With r2SCAN, we obtain for Fe₂CuGe₂ (Pmma, No. 51) an absorption cross section per unit volume of a small sphere in water from 400 to 700 nm of 11 μm²/μm³ and an absorption cross section per unit volume of a small sphere in water from 700 to 1350 nm of 4.2 μm²/μm³.
Calculations on Mg₄PdGa (I422, No. 97) with r2SCAN yield an absorption cross section per unit volume of a small sphere in water from 400 to 700 nm of 16 μm²/μm³ and an absorption cross section per unit volume of a small sphere in water from 700 to 1350 nm of 2.4 μm²/μm³.
With r2SCAN, we obtain for ZrRh₆Ge₃P (P6̄m2, No. 187) an absorption cross section per unit volume of a small sphere in water from 400 to 700 nm of 12 μm²/μm³ and an absorption cross section per unit volume of a small sphere in water from 700 to 1350 nm of 3.9 μm²/μm³.
With r2SCAN, we obtain for LaNi4In (Cmmm) an absorption cross section per unit volume of a small sphere in water from 400 to 700 nm of 20 μm²/μm³ and an absorption cross section per unit volume of a small sphere in water from 700 to 1350 nm of 4.6 μm²/μm³.
Calculations on YRh₃Ge₂ (P6₃/mmc, No. 194) with r2SCAN yield an absorption cross section per unit volume of a small sphere in water from 400 to 700 nm of 16 μm²/μm³ and an absorption cross section per unit volume of a small sphere in water from 700 to 1350 nm of 6.8 μm²/μm³.
Calculations on Nb₄B₃C₂ (Cmcm, No. 63) with r2SCAN yield an absorption cross section per unit volume of a small sphere in water from 400 to 700 nm of 12 μm²/μm³ and an absorption cross section per unit volume of a small sphere in water from 700 to 1350 nm of 4.0 μm²/μm³.
With r2SCAN, we obtain for Ag4TeSe5 (I4/m) an absorption cross section per unit volume of a small sphere in water from 400 to 700 nm of 22 μm²/μm³ and an absorption cross section per unit volume of a small sphere in water from 700 to 1350 nm of 7.2 μm²/μm³.
Calculations on Sr2ScO4 (I4/mmm) with r2SCAN yield an absorption cross section per unit volume of a small sphere in water from 400 to 700 nm of 6.0 μm²/μm³ and an absorption cross section per unit volume of a small sphere in water from 700 to 1350 nm of 17 μm²/μm³.
With r2SCAN, we obtain for YMnAl₅ (P4/mmm, No. 123) an absorption cross section per unit volume of a small sphere in water from 400 to 700 nm of 14 μm²/μm³ and an absorption cross section per unit volume of a small sphere in water from 700 to 1350 nm of 4.5 μm²/μm³.
With r2SCAN, we obtain for La2Ga3Si (Fmmm) an absorption cross section per unit volume of a small sphere in water from 400 to 700 nm of 14 μm²/μm³ and an absorption cross section per unit volume of a small sphere in water from 700 to 1350 nm of 3.3 μm²/μm³.
With r2SCAN, we obtain for LaPd2SnSb (P4/nmm) an absorption cross section per unit volume of a small sphere in water from 400 to 700 nm of 20 μm²/μm³ and an absorption cross section per unit volume of a small sphere in water from 700 to 1350 nm of 7.5 μm²/μm³.
With r2SCAN, we obtain for VRuRhIr (Pmmm) an absorption cross section per unit volume of a small sphere in water from 400 to 700 nm of 5.7 μm²/μm³ and an absorption cross section per unit volume of a small sphere in water from 700 to 1350 nm of 2.3 μm²/μm³.
Calculations on La₂RuCu₂ (C2/m, No. 12) with r2SCAN yield an absorption cross section per unit volume of a small sphere in water from 400 to 700 nm of 15 μm²/μm³ and an absorption cross section per unit volume of a small sphere in water from 700 to 1350 nm of 4.4 μm²/μm³.
With r2SCAN, we obtain for Sr₂Rh₄PtB₄ (Fmmm, No. 69) an absorption cross section per unit volume of a small sphere in water from 400 to 700 nm of 20 μm²/μm³ and an absorption cross section per unit volume of a small sphere in water from 700 to 1350 nm of 3.6 μm²/μm³.
Calculations on MnZn₂ (I4₁/amd, No. 141) with r2SCAN yield an absorption cross section per unit volume of a small sphere in water from 400 to 700 nm of 17 μm²/μm³ and an absorption cross section per unit volume of a small sphere in water from 700 to 1350 nm of 4.2 μm²/μm³.
Calculations on Y₂MgIr₂ (C2/c, No. 15) with r2SCAN yield an absorption cross section per unit volume of a small sphere in water from 400 to 700 nm of 14 μm²/μm³ and an absorption cross section per unit volume of a small sphere in water from 700 to 1350 nm of 5.1 μm²/μm³.
With r2SCAN, we obtain for BaSrZn10 (Pmmm) an absorption cross section per unit volume of a small sphere in water from 400 to 700 nm of 11 μm²/μm³ and an absorption cross section per unit volume of a small sphere in water from 700 to 1350 nm of 4.8 μm²/μm³.
With r2SCAN, we obtain for Zr8Ni3Au (C222) an absorption cross section per unit volume of a small sphere in water from 400 to 700 nm of 16 μm²/μm³ and an absorption cross section per unit volume of a small sphere in water from 700 to 1350 nm of 3.8 μm²/μm³.
With r2SCAN, we obtain for GdCd₂ (P6/mmm, No. 191) an absorption cross section per unit volume of a small sphere in water from 400 to 700 nm of 22 μm²/μm³ and an absorption cross section per unit volume of a small sphere in water from 700 to 1350 nm of 5.5 μm²/μm³.
Calculations on BaAu₆Sb₄ (P6̄, No. 174) with r2SCAN yield an absorption cross section per unit volume of a small sphere in water from 400 to 700 nm of 15 μm²/μm³ and an absorption cross section per unit volume of a small sphere in water from 700 to 1350 nm of 4.7 μm²/μm³.
With r2SCAN, we obtain for Mg₂Rh (P6̄2m, No. 189) an absorption cross section per unit volume of a small sphere in water from 400 to 700 nm of 17 μm²/μm³ and an absorption cross section per unit volume of a small sphere in water from 700 to 1350 nm of 5.9 μm²/μm³.
With r2SCAN, we obtain for Ti2Pd3Pt (Cmmm) an absorption cross section per unit volume of a small sphere in water from 400 to 700 nm of 9.5 μm²/μm³ and an absorption cross section per unit volume of a small sphere in water from 700 to 1350 nm of 3.8 μm²/μm³.
Calculations on Sc2Ni4Zn5 (Fmmm) with r2SCAN yield an absorption cross section per unit volume of a small sphere in water from 400 to 700 nm of 14 μm²/μm³ and an absorption cross section per unit volume of a small sphere in water from 700 to 1350 nm of 5.8 μm²/μm³.
With r2SCAN, we obtain for Au6GaGe (P-1) an absorption cross section per unit volume of a small sphere in water from 400 to 700 nm of 15 μm²/μm³ and an absorption cross section per unit volume of a small sphere in water from 700 to 1350 nm of 3.7 μm²/μm³.